Q: What does SevenNet-l3i5+D3(BJ) (machine-learned potential) give for cubic perovskite SrHfO3?
A: The relative energy E_rel (reference: I4/mcm structure) is 30.94 meV atom⁻¹.

Q: What does LDA give for cubic perovskite SrSnO3?
A: The relative energy E_rel (reference: I4/mcm structure) is 53.57 meV atom⁻¹.

Q: What does r2SCAN give for Al2Cu (space group P4/mmm) (remark: doubtful: it includes the strain energy of another functional's geometry)?
A: The relative energy E_rel (reference: I4/mcm structure) is 117.3 meV atom⁻¹.

Task: estimate the LDA result for rhombohedral LaAlO3 (space group #167).
Answer: relative energy E_rel (reference: I4/mcm structure) -0.050 meV atom⁻¹